Simulation summary

Formula; System; Method; Remark; Conduction band minimum below the vacuum level [eV]
GeSb2S4; sheet, in-plane uniaxial ε = +2.4%, ⊥ shortest lattice translation; r2SCAN+rVV10; doubtful; 5.1
Sn4S5Se3; sheet, +2.4% biaxial strain in its plane; r2SCAN meta-GGA; doubtful; 5.3
GeTe; sheet; r2SCAN meta-GGA; -; 3.3
Sn4S3Se; sheet, both in-plane lattice constants changed by +0.75%; GGA-PBEsol; doubtful; 3.5
WSeTe; sheet; r2SCAN meta-GGA; doubtful; 4.1
PtNiO4; sheet, both in-plane lattice constants changed by +4%; GGA-PBE; -; 6.8
germanium selenide; sheet; PW91; -; 3.5
indium monotelluride; sheet, with the lattice vectors of InSe; SCAN; -; 3.8
GST124; sheet; HSE03; doubtful; 4.1
GeCrTe3; sheet; TPSS; -; 4.6
InSbSTe2; sheet; HSEsol; doubtful; 4.9
ZnSnS2; sheet; GGA-PBEsol; doubtful; 5.0